monoclinic Ir4Si5 (P21/m, monoclinic) was studied in DFT (r2SCAN), where its mean ε2 of the transitions between bands from 800 to 2500 nm equals 6.5, its mean absorption of a small sphere in water from 700 to 1350 nm equals 5.5 μm² per μm³ and its mean absorption of a small sphere in water from 400 to 700 nm equals 6.9 μm² per μm³. Within DFT (r2SCAN), orthorhombic Hf3AlN (Cmcm, orthorhombic) is found to have a mean ε2 of the transitions between bands from 800 to 2500 nm of 20.1, a mean absorption of a small sphere in water from 700 to 1350 nm of 6.6 μm² per μm³ and a mean absorption of a small sphere in water from 400 to 700 nm of 15.9 μm² per μm³. Within DFT (r2SCAN), rhombohedral Ca5Sm2Rh (R-3m, rhombohedral) is found to have a mean ε2 of the transitions between bands from 800 to 2500 nm of 18.8, a mean absorption of a small sphere in water from 700 to 1350 nm of 8.8 μm² per μm³ and a mean absorption of a small sphere in water from 400 to 700 nm of 42.3 μm² per μm³. orthorhombic GaAl6 (Pbcm, orthorhombic) was studied in DFT (r2SCAN), where its mean ε2 of the transitions between bands from 800 to 2500 nm equals 153.0, its mean absorption of a small sphere in water from 700 to 1350 nm equals 0.8 μm² per μm³ and its mean absorption of a small sphere in water from 400 to 700 nm equals 2.8 μm² per μm³.